First-principles data

ωB97X-D3(BJ) gives gaseous RuMeCl2⁻ (triplet, anion of: dichloro(methyl)ruthenium) a distance between the ruthenium and carbon atoms of 2.016 Å, a shortest Ru–Cl bond length (central atom to ligand) of 2.323 Å, a maximum centre-to-ligand Ru–Cl distance of 2.335 Å, a narrowest C–Ru–Cl angle of 94 °, a ∠(C–Ru–Cl)_max of 100 ° and a ∠Cl–Ru–Cl of 166 °.
ωB97X-D3(BJ) predicts that the reactant complex of the gas-phase ligand exchange Ru(dmpd)2 + AlH3 → RuH(dmpd) + AlH2(dmpd) (singlet; dmpd: 2,4-dimethylpentadienyl) has a d(Ru–C) for the bond broken by the reaction of 2.18 Å, a Mayer bond order of the Ru–C bond broken in the reaction of 2.73, a d(Al–H) for the bond broken by the reaction of 1.61 Å, a Mayer bond order of the Al–H bond broken in the reaction of 0.91, a r_Ru–H (bond formed during the reaction) of 3.51 Å and a MBO of the Ru–H bond that forms in the reaction of 0.04.
ωB97X-D3(BJ) gives the transition state of the gas-phase reaction RuCp2 + SiCl(OSiH3)3 → RuCpCl + Si(OSiH3)3(cyclo[CHCHCHCHCH]) (singlet path; second reactant: a molecular model of a chloride; surface modeled: silica) an interatomic distance R(Ru-C) of the cleaving bond of 2.17 Å, a breaking-bond Ru-C MBO of 2.04, an interatomic distance R(Si-Cl) of the cleaving bond of 2.84 Å, a breaking-bond Si-Cl MBO of 0.29, a length of the forming Ru–Cl bond of 3.14 Å and a MBO of the forming Ru–Cl bond of 0.18.
ωB97X-D3(BJ) gives the gas-phase silylation Ru(CH3)Cp(CO)2 + Si2H6 → Ru(SiH3)Cp(CO)2 + SiH3CH3 a r(Ru–C) of the reacting bond in the first reactant of 2.12 Å, a Ru-C Mayer BO (reacting bond, reactant 1) of 0.94, a q(Ru) (Hirshfeld, reactant 1) of 0.33 e, a reacting Si–Si bond distance in reactant 2 of 2.33 Å, an order of the reacting silicon-silicon bond in the second reactant from Mayer analysis of 0.95 and a reaction-site Si charge in the second reactant from Hirshfeld population analysis of 0.2 e.
ωB97X-D3(BJ) predicts that the gas-phase protolysis Ru(EtCp)(dmpd) + N2H4 → Ru(NH2NH)(EtCp) + Hdmpd (Hdmpd: 2,4-dimethyl-1,3-pentadiene, dmpd: 2,4-dimethylpentadienyl) has a r(Ru–C) of the reacting bond in the first reactant of 2.13 Å, a Ru-C Mayer BO (reacting bond, reactant 1) of 2.96, a q(Ru) (Hirshfeld, reactant 1) of 0.34 e, a H–N bond length (reacting bond, second reactant) of 1.02 Å and a MBO(H–N) for the reacting bond in the second reactant of 0.99.
ωB97X-D3(BJ) predicts that the product complex of the gas-phase reaction RuCp2 + SiCl(OSiH3)3 → RuCpCl + Si(OSiH3)3(cyclo[CHCHCHCHCH]) (singlet; second reactant: a molecular model of a chloride; surface modeled: silica) has a d(Ru–C) for the bond broken by the reaction of 5.10 Å, a Mayer bond order of the Ru–C bond broken in the reaction of 0.00, a d(Si–Cl) for the bond broken by the reaction of 3.60 Å, a Mayer bond order of the Si–Cl bond broken in the reaction of 0.06, a r_Ru–Cl (bond formed during the reaction) of 2.37 Å and a MBO of the Ru–Cl bond that forms in the reaction of 0.71.
ωB97X-D3(BJ) gives the transition state of the gas-phase reaction RuCp2 + Si(OH)3(Si(OH)3) → Ru(Si(OH)3)Cp + Si(OH)3(cyclo[CHCHCHCHCH]) (singlet path, step 2 of 2; second reactant: a molecular model of an oxygen vacancy, which is an Si-Si bond; surface modeled: silica) a d(Ru–C) for the bond broken by the reaction of 2.09 Å, a Mayer bond order of the Ru–C bond broken in the reaction of 1.56, a Si–Si distance (breaking bond) of 3.39 Å, a Mayer bond order of the breaking Si–Si bond of 0.05, a r_Ru–Si (bond formed during the reaction) of 2.30 Å and a MBO of the Ru–Si bond that forms in the reaction of 0.99.
ωB97X-D3(BJ) predicts that gaseous Ru(C6H6)⁻ (quartet, anion of: (benzene)ruthenium) has a distance from the ruthenium centre to a ligand carbon atom of 2.230 Å.
ωB97X-D3(BJ) gives the gas-phase protolysis Ru(C2H5)Cp(CO)2 + HCOOH → Ru(HCOO)Cp(CO)2 + C2H6 a r(Ru–C) of the reacting bond in the first reactant of 2.13 Å, a Ru-C Mayer BO (reacting bond, reactant 1) of 0.91, a q(Ru) (Hirshfeld, reactant 1) of 0.33 e, a H–O bond length (reacting bond, second reactant) of 0.97 Å and a MBO(H–O) for the reacting bond in the second reactant of 0.95.
ωB97X-D3(BJ) predicts that the gas-phase reaction Ru(EtCp)2 + Si(OH)(NH2)3 → Ru(OSi(NH2)3)(EtCp) + EtCpH (second reactant: a molecular model of a silanol on nitride; surface modeled: silicon nitride; EtCpH: 1-ethylcyclopentadiene) has a r(Ru–C) of the reacting bond in the first reactant of 2.16 Å, a Ru-C Mayer BO (reacting bond, reactant 1) of 2.42, a q(Ru) (Hirshfeld, reactant 1) of 0.30 e, a H–O bond length (reacting bond, second reactant) of 0.96 Å and a MBO(H–O) for the reacting bond in the second reactant of 0.94.
ωB97X-D3(BJ) predicts that the product complex of the gas-phase protolysis Ru(EtCp)(dmpd) + N2H4 → Ru(NH2NH)(EtCp) + Hdmpd (singlet; Hdmpd: 2,4-dimethyl-1,3-pentadiene, dmpd: 2,4-dimethylpentadienyl) has a d(Ru–C) for the bond broken by the reaction of 2.14 Å, a Mayer bond order of the Ru–C bond broken in the reaction of 1.32, a d(H–N) for the bond broken by the reaction of 2.89 Å, a Mayer bond order of the H–N bond broken in the reaction of 0.00, a r_Ru–N (bond formed during the reaction) of 2.04 Å and a MBO of the Ru–N bond that forms in the reaction of 1.28.
ωB97X-D3(BJ) predicts that the product complex of the gas-phase reaction Ru(C2H5)Cp(CO)2 + Si(NH2)4 → Ru(NHSi(NH2)3)(C2H5)(CO)2 + CpH (singlet; second reactant: a molecular model of an amino group; surface modeled: silicon nitride) has a d(Ru–C) for the bond broken by the reaction of 2.70 Å, a Mayer bond order of the Ru–C bond broken in the reaction of 0.39, a d(H–N) for the bond broken by the reaction of 2.56 Å, a Mayer bond order of the H–N bond broken in the reaction of 0.00, a r_Ru–N (bond formed during the reaction) of 2.08 Å and a MBO of the Ru–N bond that forms in the reaction of 0.56.